formula; symmetry; case; functional; calculated E_gap [eV]
HfAu5Zn4; P4/mmm; (110) surface, 8.8 Å film; HSE12; 0.0